First-principles data

compound	space group	system	functional	electron density-of-states effective mass (HSE06) [m0]
Sn3Zn4CdHg3PbO16	P1, triclinic	carriers: electrons	HSE06 with spin-orbit coupling where it matters, at 300 K	0.20
Zn2SnGeN4	Pmn21	-	HSE06 with spin-orbit coupling where it matters, at 300 K	0.17
Al2HgMg4Te8	I-4m2, tetragonal	carriers: electrons	HSE06 with spin-orbit coupling where it matters, at 300 K	0.16
ZnMg2SeS2	Cmc2_1, orthorhombic	-	HSE06 with spin-orbit coupling where it matters, at 300 K	0.23
InZnMgBiO6	R3, rhombohedral	-	HSE06 with spin-orbit coupling where it matters, at 300 K	0.30
Cd4OS3	I-42m, tetragonal	-	HSE06 with spin-orbit coupling where it matters, at 300 K	0.16
AlTe2Br4	I4/mmm, tetragonal	carriers: electrons	HSE06 with spin-orbit coupling where it matters, at 300 K	2.49
In2ZnMgN2S2	Pca2_1, orthorhombic	carriers: electrons	HSE06 with spin-orbit coupling where it matters, at 300 K	0.21